Simulation summary

[PBEsol+SOC] tetragonal VCo3Al2 in #123, +2.4% [001] uniaxial strain: near-Fermi-level density of states (DOS, window half-width ≈ 0.2 eV) = 0.851 states/eV per atom, maximum local spin moment = 0.606 μ_B, maximum magnitude of the site-projected orbital moment = 0.017 μ_B
[DFT (PBEsol)] tetragonal CuNi4AlP in #123: near-Fermi-level density of states (DOS, window half-width ≈ 0.2 eV) = 0.496 states/eV per atom, arithmetic mean of the Voigt and Reuss shear moduli = 81.97 GPa, Hill Young's modulus EH = 215.9 GPa, elastic stiffness constant C11 = 285.1 GPa, elastic stiffness constant C12 = 155.7 GPa, elastic stiffness constant C13 = 149.4 GPa
[rev-vdW-DF2] rhombohedral Ca2CuB in #160: near-Fermi-level density of states (DOS, window half-width ≈ 0.2 eV) = 0.710 states/eV per atom
[HSEsol] orthorhombic Pb2MnO3 in #71 (remark: not the ground state): near-Fermi-level density of states (DOS, window half-width ≈ 0.2 eV) = 0.133 states/eV per atom, degree of spin polarisation around EF = 11.44 %, maximum local spin moment = 3.391 μ_B